Calculated properties

* Si (silicon) (Fd-3m, #227), compressive loading in the [111] direction, uniaxial stress state: DFT-r2SCAN transverse strain ε⊥ orthogonal to [1-10] and the load under an applied compressive strain of 21% 4.8 %, transverse strain ε⊥ orthogonal to [1-10] and the load under an applied compressive strain of 22% 5.2 %